Computed values

Compound	Symmetry	Method	Theoretical energy gap [eV]
monoclinic barium azide	No. 11	HSE06	5.12
Ag2FeSiS4	Pmn21	HSE06	2.97